PdBaKF$_6$ in Cm, No. 8; r²SCAN; cell volume per atom: 15 A^3/atom
Mg2Rh4AlSi in P4/mmm; r²SCAN; cell volume per atom: 13 A^3/atom
Ir$_4$NbMg$_3$ in P4/mmm, No. 123; r²SCAN; cell volume per atom: 15 A^3/atom
Mg$_2$LaSr in Fm$\bar{3}$m, No. 225; r²SCAN; cell volume per atom: 34 A^3/atom
Ni$_3$CuSe$_4$ in P$\bar{4}$m2, No. 115; r²SCAN; cell volume per atom: 19 A^3/atom
Pt$_5$Pd$_5$Zr$_2$ in C2/m, No. 12; r²SCAN; cell volume per atom: 16 A^3/atom
Ni$_8$MnCa$_3$ in R3m, No. 160; r²SCAN; cell volume per atom: 14 A^3/atom
InTl$_3$Br$_4$ in I4/mmm, No. 139; r2SCAN+rVV10; cell volume per atom: 36 A^3/atom
Ba$_3$TlI$_2$ in Immm, No. 71; r2SCAN+rVV10; cell volume per atom: 44 A^3/atom
HoCa$_3$Sb$_3$ in Cc, No. 9; r2SCAN+rVV10; cell volume per atom: 29 A^3/atom
Mg3Hf2Ni2 in Cmmm; r²SCAN; cell volume per atom: 19 A^3/atom
NiEuLiF$_6$ in P$\bar{3}$1c, No. 163; r2SCAN+U; cell volume per atom: 12 A^3/atom
NpTl$_3$Br$_7$ in Cm, No. 8; r2SCAN+rVV10; cell volume per atom: 34 A^3/atom
RaCuScS3 in Cmcm; r²SCAN; cell volume per atom: 22 A^3/atom
C13H9N3O6S4 in P-1; r2SCAN+rVV10; cell volume per atom: 11 A^3/atom
Pd$_3$MgCa$_2$As$_4$ in P$\bar{4}$m2, No. 115; r²SCAN; cell volume per atom: 20 A^3/atom
AuAgF$_3$ in P2$_1$/c, No. 14; r²SCAN; cell volume per atom: 15 A^3/atom
U$_4$BaO$_{10}$ in I4/mmm, No. 139; r2SCAN+U; cell volume per atom: 14 A^3/atom
Al$_8$Co$_4$Mg in I4/mmm, No. 139; r²SCAN; cell volume per atom: 14 A^3/atom
C$_{20}$H$_{24}$CuN$_2$O$_4$ in P$\bar{1}$, No. 2; r2SCAN+rVV10; cell volume per atom: 8 A^3/atom
Ag$_4$PoSe in Amm2, No. 38; r²SCAN; cell volume per atom: 23 A^3/atom
FeMnNiO$_4$ in Imma, No. 74; r2SCAN+U; cell volume per atom: 10 A^3/atom
TiLiO$_2$ in Fddd, No. 70; r2SCAN+U; cell volume per atom: 9 A^3/atom
Rh$_2$CaSrGe$_2$ in P4mm, No. 99; r²SCAN; cell volume per atom: 22 A^3/atom
Ag$_2$LaF$_6$ in C2/m, No. 12; r²SCAN; cell volume per atom: 17 A^3/atom
Er2TeSe2 in Immm; r2SCAN+rVV10; cell volume per atom: 30 A^3/atom
KLi2CeBr6 in R3; r2SCAN+U; cell volume per atom: 31 A^3/atom
ScFe3Ge2 in P6/mmm; r²SCAN; cell volume per atom: 15 A^3/atom
Zr5FeAu2 in Pbam; r²SCAN; cell volume per atom: 20 A^3/atom
Pd$_2$Co in C2/m, No. 12; r²SCAN; cell volume per atom: 14 A^3/atom
La$_8$Ge$_5$Te in I$\bar{4}$, No. 82; r²SCAN; cell volume per atom: 30 A^3/atom
Pd$_4$MgSr$_2$Sb$_3$ in P$\bar{4}$m2, No. 115; r²SCAN; cell volume per atom: 23 A^3/atom